crystal  space group  case  functional  remark  result
freestanding anatase (I41/amd) TiO₂ (101) slab with 4 cation layers  -  2 added O per 39 Å² on each face, bound as peroxide, 2×1 supercell  r2SCAN+rVV10  the same calculation in HSE06 missed its lab check; the k-mesh can miss a band edge  IP (bulk VBM, average of both sides) 7.69 eV
a-Si₃N₄ surface bearing 4.3 NH₂ groups and 4.3 NH groups per nm²  -  reaction N-H* + MoCl5 → N-MoCl4* + HCl at a full inhibitor layer of benzotriazole (bound by benzotriazole + NH2* → C6H4N3* + NH3; 3.4 per nm²), 1.16 nm² surface unit cell  HSE06-D3(BJ)//r2SCAN+rVV10  not checked against measurements; its edge-sharing tetrahedra may be unusually reactive; one patch of a glass that a learned potential made; other bonds change too; the slab has a lower form  reaction energy including product desorption, relative to the separated reactants 0.59 eV
amorphous multicomponent oxide with In, Ga and Zn cations in a mole ratio of 2:1:1  -  Zn atom (neighbours O at 1.94, 1.95, 2.05 and 2.27 Å; H at 1.67 Å; nearest metal In at 2.99 Å; 1.67 Å from the defect) at an O vacancy holding two H (charge +1; as two H on metals; the missing O was bonded to 1 In, 1 Ga and 2 Zn; nearest metals In at 1.8 Å, Zn at 2.2 Å, Zn at 2.2 Å, Ga at 2.3 Å and Zn at 3.5 Å)  LAK on r2SCAN geometries  a learned potential made the glass; the structure isn't a minimum in HSE06; this form is never the stable one in HSE06  s-projected atomic spin population (PAW sphere) -0.013 electrons; p component of the local spin magnetization in the PAW sphere 0.008 electrons; spin-up minus spin-down d occupation in the atom's PAW sphere 0.080 electrons
Cu  No. 225  solute Ru on the (100) surface, stepped (9 1̄ 1) surface without reconstruction, 11.4 Å terraces, steps parallel to [011], one first-layer Cu at the terrace center replaced by Ru for every 7.6 Å of step  PBEsol  converged only to about 0.04 eV  WF shift vs. the pristine surface 0.11 eV